Al3PdSc3Si2(10-10) [P-62m, hexagonal], d_slab = 22.8 Å / r2SCAN+D3(BJ) / surface formation energy 1.72 J/m2
Pd3Sb2 [Ibam], (010) surface, 21.7 Å film / GGA-PBEsol / density of states N(E) averaged over approximately E_F ± 0.2 eV 0.404 states/eV per atom
InCaO2Cl [C2/m, monoclinic] / DFT-LDA / electron effective mass 0.39 mₑ
Ba3Ta2O7 [I4/mmm], neutral C interstitial, 24-atom cell, from the pure elements / HSE (remark: doubtful: it includes the strain energy of another functional's geometry) / E_form 1.78 eV
ScHfRhZn [F-43m], neutral Rh vacancy, 32-atom cell, from the pure elements / HSE (remark: doubtful: it includes the strain energy of another functional's geometry) / E_form 3.41 eV
low-pressure Mg3BN3, substitutional Ge impurity at the B site, with 25% germanium / GGA-PBEsol / M_tot per cell 0.959 Bohr magnetons / highest spin magnetic moment among all atomic sites 0.182 Bohr magnetons
ZnPd2LaMg [I-4m2, tetragonal], neutral Zn-on-Pd antisite defect, 25 atoms per supercell / HSE / density of states N(E) averaged over approximately E_F ± 0.4 eV 0.438 states/eV per atom
Al4CoY2Ge2 [I4/mmm, tetragonal] / SevenNet-0 (machine-learned potential) / V/N 18.5 Å³/atom
ordered Ba0.875Ca0.125Pb2 [Pm, monoclinic] / HSE / V/N 37.8 Å³/atom
Co2ZrY [P4/mmm, tetragonal] / GGA-PBEsol / elastic constant C13 82.94 GPa / elastic constant C33 202.0 GPa / elastic constant C44 35.73 GPa / highest spin magnetic moment among all atomic sites 0.624 Bohr magnetons / Poisson's ratio ν_H in the Hill approximation 0.328 / v_L (polycrystal) 4.825 km s⁻¹
Y5AgZn2 [Fmmm], Cd substituting for Zn, 1 in 8 / r²SCAN / a-axis length 10.46 Å / b 10.48 Å / c 15.35 Å / mean nearest-neighbor distance d_NN of the dopant site 2.647 Å / relative change in volume per atom 1.016 %
Rh2Pt7 [P-31m], (10-10) surface, 4.1 Å film / HSE / density of states N(E) averaged over approximately E_F ± 0.2 eV 1.148 states/eV per atom